a single layer of MoS2 in which 0.7 sulfur atoms per nm² have each been exchanged for 2 O (lateral cell area of 1.40 nm²) was studied in r²SCAN+rVV10 (remark: from a provisional projection), where its average O–Mo ICOHP of added O bonded to 3 Mo equals -3.74 eV and its mean ICOBI per O–Mo bond, added O with 3 Mo neighbours equals 0.56.